Computed values

BeW$_{6}$O$_{12}$ in R$\bar{3}$ was studied in HSE06, where its computed energy gap equals 2.8 eV.

Within r²SCAN, PtVB$_{5}$P$_{6}$O$_{26}$ in P2 is found to have a net spin moment of 0.0 μ_B/atom.

rhombohedral GeSb$_{2}$Te$_{4}$ was studied in rev-vdW-DF2, where its computed energy gap equals 0.2 eV.

Within r2SCAN+rVV10, Ba$_{10}$ThTe$_{24}$ in P422 is found to have a modulus of rigidity of 18 GPa and a Young's modulus of elasticity of 46 GPa.

Within r²SCAN, Lu$_{4}$Sb$_{3}$Se in Cmmm is found to have an enthalpy of formation of -1.4 eV/atom.

Within r2SCAN+rVV10, La$_{2}$RuN$_{3}$ (011) in C2/c is found to have an electron work function of 2.5 eV.

Within r²SCAN, Li6RbSbO6 in R-3m, #166 is found to have a cell volume per atom of 10 Å3/atom.

Within r²SCAN, Si$_{2}$B$_{3}$O$_{6}$N in R32 is found to have a density of 2.27 g/cm³, a signed distance to the hull of all other phases (positive above) of 166 meV per atom and a cohesive energy per atom of 6.44 eV/atom.

BaI$_{2}$ in Fm$\bar{3}$m was studied in r²SCAN, where its electron density-of-states effective mass equals 1.38 m_0, its hole DOS mass equals 2.70 m_0, its smallest splitting between the lowest and next conduction bands near the conduction band minimum equals 0.99 eV, its effective electron mass m$_{n}$* in the direction of lowest mass equals 0.66 m_0, its m*$_{e}$ along the heaviest axis equals 0.66 m_0 and its energy of the lowest opposite-spin conduction state above the conduction band minimum equals 0.00 eV.

Be$_{9}$Sb$_{2}$SiTe$_{8}$ in Pmm2 was studied in r2SCAN+rVV10, where its modulus of rigidity equals 42 GPa and its Young's modulus of elasticity equals 102 GPa.

Within r2SCAN+D4, PtSeS in R3m is found to have a bulk modulus K of 44 GPa.

Within r²SCAN, Rb$_{2}$KAg$_{9}$Au$_{6}$ in P6/mmm is found to have a computed energy gap of 0.0 eV.

CaTi$_{2}$SnO$_{6}$ in R3 was studied in G₀W₀@r2SCAN, where its computed E$_{g}$,dir − E$_{g}$ (G0W0, no excitonic effects) equals 0.12 eV.

Pt$_{3}$Cu$_{2}$ZnH$_{2}$ in P4/mmm was studied in r²SCAN, where its net spin moment equals 0.0 μ_B/atom.

GdMnCu$_{4}$ in F$\bar{4}$3m was studied in r²SCAN, where its density equals 8.60 g/cm³, its signed distance to the hull of all other phases (positive above) equals 38 meV per atom, its cohesive energy per atom equals 3.93 eV/atom and its total density of states (TDOS) at E$_{F}$ equals 0.63 per eV per atom.

Within r2SCAN+rVV10 with the gap of HSE06, with independent particles, Sb8O8BrCl3F4 in Pm is found to have a film k at 193 nm of 1.00 and a film refractive index at 193 nm of 2.10.

LaBO$_{3}$ in Cmcm was studied in r²SCAN, where its signed distance to the hull of all other phases (positive above) equals 42 meV per atom.

Within r2SCAN+rVV10, Ba$_{3}$SrBi$_{3}$ in R3c is found to have a bulk modulus K of 29 GPa.

Within Boltzmann equation in PET-MAD, on a structure that the potential relaxed and DFT didn't, Zn$_{2}$SiO$_{4}$ in I$\bar{4}$2d (temperature: 300) is found to have an orientationally averaged κ$_{ph}$ at T = 300 K from the BTE with MLIP force constants of 11.26 W/(m K), a lattice thermal conductivity along the most conductive direction at 300 K from the Boltzmann transport equation with a machine-learned potential of 11.87 W/(m K), a smallest eigenvalue of κ$_{lat}$ (ML potential, phonon BTE, T = 300 K) of 10.96 W/(m K), a highest-to-lowest directional ratio of lattice thermal conductivity κ$_{l}$ at 300 K obtained by solving the BTE with a machine learning potential (MLP) of 1.08, an isotopically pure mean κ$_{L}$ at 300 K (MLIP, BTE) of 11.57 W/(m K) and an average phonon linewidth as a percentage of frequency at 300 K from a BTE calculation with a machine learning potential (MLP) of 1.24 %.

ScSbS$_{3}$ in Pnma (temperature: 300) was studied in r2SCAN+rVV10, where its κ$_{L}$,c(300 K) from DFT (r2SCAN) + phonon BTE equals 1.57 W/(m K).

Within r²SCAN, LaLuSc$_{2}$O$_{6}$ in Pmc2$_{1}$ is found to have a net spin moment of 0.0 μ_B/atom.

Rb$_{4}$Pd$_{2}$PoSe$_{2}$S in Pmma was studied in vdW-DF3-opt2, where its density equals 5.29 g/cm³ and its signed distance to the hull of all other phases (positive above) equals 19 meV per atom.

Within phonons at Γ and the response to a field (r2SCAN+rVV10), BiGaGe2Te6 in R3 (temperature: 600, bands: hse06, carriers: holes, doping: 19) is found to have a DC dielectric constant specified in the AMSET settings of 26.9 and an effective polar-mode energy E$_{po}$ of 15 meV.

Within r²SCAN, Mg$_{4}$CuAg$_{3}$Sb$_{4}$ in I$\bar{4}$m2 is found to have an enthalpy of formation of -0.3 eV/atom.

Within r²SCAN, the (01-12) surface of LiPdGa in P-3m1 is found to have a surface energy γ of 1.0 J/m2.

Within HSE06, Zn$_{2}$BeTe$_{3}$ in Imm2 is found to have a cell volume per atom of 27 Å3/atom.

Within r2SCAN+rVV10, AgSn$_{2}$P$_{3}$ (100) in Cmc2$_{1}$ is found to have a surface energy γ of 0.8 J/m2.

ordered Mg$_{0.75}$Cd$_{0.25}$Se$_{0.125}$S$_{0.875}$ in I4/mmm was studied in r²SCAN, where its lattice thermal conductivity κ$_{a}$ at 300 K from r2SCAN BTE calculations equals 4.16 W/(m K), its lattice contribution to the thermal conductivity along b at 300 K (Boltzmann transport, r2SCAN meta-GGA) equals 4.16 W/(m K), its κ$_{L}$,c(300 K) from DFT (r2SCAN) + phonon BTE equals 4.65 W/(m K), its mean free path above which phonons carry half of the heat at 300 K (Boltzmann transport, r²SCAN) equals 27.3 nm, its average lattice thermal conductivity κ$_{L}$ at 300 K without isotope scattering (Boltzmann transport equation, r2SCAN) equals 4.37 W/(m K) and its 4-phonon to total scattering rate ratio for heat-carrying modes (phonon BTE, r2SCAN, 300 K) equals 13.2 %.

ZnTaO$_{3}$ (102) in P$\bar{1}$ was studied in r²SCAN, where its E$_{vac}$ − E$_{VBM}$ equals 5.9 eV.

Within PBEsol, CaMg$_{2}$ in Fd$\bar{3}$m is found to have a modulus of rigidity of 20 GPa and a Young's modulus of elasticity of 49 GPa. In the lab, CaMg2 (P63/mmc) shows a shear modulus of 21.3 GPa (Voigt average from measured stiffnesses).

CaTiO$_{3}$ in R$\bar{3}$ was studied in HSE06, on the structure from r2SCAN, of the electrons alone, at long wavelengths, where its Δn (HSE06) equals 0.199 and its HSE06 refractive index equals 2.015. Experiment gives CaTiO3 (perovskite, Pnma) a size of the birefringence of 0.017 (at 589 nm) and a refractive index of 2.34 (mean index).

Within r²SCAN, Fe$_{3}$Rh$_{2}$Ir$_{3}$ in P4/mmm is found to have a density of 14.84 g/cm³, a signed distance to the hull of all other phases (positive above) of 142 meV per atom, a cohesive energy per atom of 5.81 eV/atom and a total density of states (TDOS) at E$_{F}$ of 0.77 per eV per atom.